At the HSE06 on r²SCAN+rVV10 geometries level, an AbA/BcB/CaC/AbA/CaC/BcB-stacked 6-layer MoS₂ (sites lettered from the bottom, anions in capitals) (remark: not checked against measurements) shows a fraction of the VBM probability density in layer 6 from the bottom of 3 %, a CBM at K vs. vacuum (top surface) of -4.266 eV, a fraction of the CBM state localized on layer 1 from the bottom of 100 %, a fraction of the CBM state localized on layer 2 from the bottom of 0.00 %, a fraction of the CBM state localized on layer 3 from the bottom of 0.00 % and a fraction of the CBM state localized on layer 4 from the bottom of 0.00 %.